Calculated properties

Q: What does r2SCAN+rVV10 give for ScInS3 in Fddd?
A: The net magnetic moment μ is 0.00 μB per atom.

Task: estimate the r2SCAN+rVV10 result for Ta3S4 in P63/m.
Answer: net magnetic moment μ 0.00 μB per atom

Q: What does r2SCAN+U give for gamma-Fe2SiO4 in Fd-3m?
A: The net magnetic moment μ is 0.00 μB per atom.

Task: estimate the r2SCAN result for CdGaSbS in R3m.
Answer: net magnetic moment μ 0.00 μB per atom

Q: What does r2SCAN give for Ti2Cr3Si in P63/mmc?
A: The net magnetic moment μ is 0.00 μB per atom.

Task: estimate the r2SCAN result for Mg3Ag2 in I4/mmm.
Answer: net magnetic moment μ 0.00 μB per atom

Task: estimate the r2SCAN+U result for BaCuInF7 in C2/c (remark: the magnetic order is undecided).
Answer: net magnetic moment μ 0.10 μB per atom

Task: estimate the r2SCAN result for BaPd3Sb in Imma.
Answer: net magnetic moment μ 0.00 μB per atom

Task: estimate the r2SCAN+rVV10 result for W7MoSe16 in P-6m2.
Answer: net magnetic moment μ 0.00 μB per atom

Q: What does r2SCAN give for Pt6ZnIn in P4/mmm?
A: The net magnetic moment μ is 0.00 μB per atom.

Q: What does r2SCAN+rVV10 give for Sn5Se6 in C2/m?
A: The net magnetic moment μ is 0.00 μB per atom.

Q: What does r2SCAN give for NaZn2GaTe4 in I-4?
A: The net magnetic moment μ is 0.00 μB per atom.

Task: estimate the r2SCAN result for VReO4 in Cmmm.
Answer: net magnetic moment μ 0.00 μB per atom

Q: What does r2SCAN+rVV10 give for ZnWO4 in P2/c?
A: The net magnetic moment μ is 0.00 μB per atom.

Q: What does r2SCAN+rVV10 give for Li2SrBr4 in Pnma?
A: The net magnetic moment μ is 0.00 μB per atom.

Task: estimate the r2SCAN result for Ba3(AsO4)2 in R-3m.
Answer: net magnetic moment μ 0.00 μB per atom

Task: estimate the r2SCAN result for Fe6AlGe in P4/mmm.
Answer: net magnetic moment μ 1.84 μB per atom

Task: estimate the r2SCAN+rVV10 result for ErSiO in R-3m (remark: 4f moments left out).
Answer: net magnetic moment μ 0.00 μB per atom

Task: estimate the r2SCAN result for PtSeO4 in C2/c.
Answer: net magnetic moment μ 0.00 μB per atom

Task: estimate the r2SCAN result for KSrBi2O6 in I-42m.
Answer: net magnetic moment μ 0.00 μB per atom

Task: estimate the r2SCAN result for ScCu6Si2 in P-3m1.
Answer: net magnetic moment μ 0.00 μB per atom

Q: What does PBEsol give for Sr3Zn4Al2 in C2/m?
A: The net magnetic moment μ is 0.00 μB per atom.

Q: What does r2SCAN+rVV10 give for InBi in Fm-3m?
A: The net magnetic moment μ is 0.00 μB per atom.

Q: What does r2SCAN give for HfTaAs in Pnma?
A: The net magnetic moment μ is 0.00 μB per atom.

Task: estimate the r2SCAN result for BaMg2Sb2 in P-3m1.
Answer: net magnetic moment μ 0.00 μB per atom

Q: What does r2SCAN give for In5Te in Cm?
A: The net magnetic moment μ is 0.00 μB per atom.

Task: estimate the r2SCAN+rVV10 result for CrO(PO4) in P4/n.
Answer: net magnetic moment μ 0.14 μB per atom

Task: estimate the r2SCAN result for NbMoAl6 in P4/mmm.
Answer: net magnetic moment μ 0.00 μB per atom

Task: estimate the HSE06+D3 result for P4O8 in C2/c.
Answer: net magnetic moment μ 0.00 μB per atom

Task: estimate the r2SCAN+rVV10 result for AgCuSe2 in C2/m.
Answer: net magnetic moment μ 0.00 μB per atom

Q: What does r2SCAN0 give for Rb2HfO3 in Cmcm?
A: The net magnetic moment μ is 0.00 μB per atom.

Task: estimate the r2SCAN+U result for Li4Zn(PO4)2 in P21/c.
Answer: net magnetic moment μ 0.00 μB per atom